Calculated properties

Compound, Space group, observed, Theory, Remark, Formation energy [eV per atom]
hexagonal Mg2Mo3O8, No. 186, -, r2SCAN+D3(BJ)-ATM, doubtful: a label or description may not fit the structure that was computed, -2.39
GeBi2Se4, R-3m, -, r²SCAN, doubtful: it includes the strain energy of another functional's geometry, -0.34
cubic AsRhSe, No. 198, -, AM05, doubtful: it includes the strain energy of another functional's geometry, -0.60
monoclinic AgAlLa4Zn2, No. 12, -, PBEsol, -, -0.27
tetragonal germanium diselenide, No. 92, "GeSe2 (phase not stated): formation enthalpy -93.2 kJ/mol (single crystal, 298.15 K, mean of two discrepant calorimetric methods, uncertainty 12 kJ/mol, fluorine combustion)", MACE-MPA-0 (machine-learned potential), -, -0.22
triclinic FeNi3Pd, No. 2, -, PBEsol, -, -0.02
orthorhombic GeNbNi, No. 62, -, HSE06, -, -0.59
monoclinic Bi2Ga2Sb2Te9, No. 12, -, SOGGA, doubtful: it includes the strain energy of another functional's geometry, -0.13
Y2CuSe, Cmcm, -, vdW-DF3-opt1, doubtful: it includes the strain energy of another functional's geometry, -1.08
tetragonal ordered Hf0.5Ti1.5CrIr, No. 107, -, PBEsol, -, -0.48
orthorhombic PdSi2Zr2, No. 71, -, SG4, doubtful: it includes the strain energy of another functional's geometry, -1.07
tetragonal In2Se8Zn5, No. 119, -, LDA, doubtful: it includes the strain energy of another functional's geometry, -0.55
cubic FMg2N, No. 227, -, PET-MAD-S 1.6 (machine-learned potential), -, -1.96
tetragonal Co4RhTi5, No. 123, -, BEEF-vdW, doubtful: it includes the strain energy of another functional's geometry, -0.43
orthorhombic C2Cr3Mo, No. 42, -, PBEsol, -, 0.06
tetragonal CoIr2Ru, No. 119, -, PBEsol, -, 0.03
orthorhombic AuCd2GaO4, No. 39, -, SCAN+rVV10, doubtful: it includes the strain energy of another functional's geometry, -1.08
trigonal GeIn2La3, No. 164, -, HSE06, doubtful: it includes the strain energy of another functional's geometry, -0.67
tetragonal Cu2Mg3Rh, No. 123, -, HSE06, doubtful: it includes the strain energy of another functional's geometry, -0.30
rhombohedral Ir3NiZr2, No. 166, -, PET-OMat-S (machine-learned potential), -, -0.69
cubic Br6Cs2Mn, No. 225, -, PBEsol, -, -1.35
Pt3SeTe5, P31m, -, r²SCAN, -, -0.43
monoclinic Ga4In2SSe2Te3, No. 8, -, r2SCAN-L, doubtful: it includes the strain energy of another functional's geometry, -0.50
Ba3FeNb2O9, P-3m1, -, PBEsol, -, -2.77
rhombohedral GaPdRu2Sc4, No. 166, -, PBEsol, -, -0.68
monoclinic Ba2BrC2, No. 15, -, TM, -, -0.86
monoclinic InSb5Te9, No. 8, -, rVV10, -, -0.14
tetragonal Br2Cs, No. 139, -, r²SCAN, -, -1.52
monoclinic Ag3CuHf2P4, No. 8, -, HSE06, doubtful: it includes the strain energy of another functional's geometry, -0.51
Sr3SiO5, P4/ncc, -, r2SCAN+D4, -, -3.26
RbHS, P21/m, RbHS (R-3m): formation enthalpy -62.4 kcal/mol (298 K), PBEsol, -, -0.79
tetragonal Ag2Au4Ca, No. 139, -, rev-vdW-DF2, doubtful: it includes the strain energy of another functional's geometry, -0.36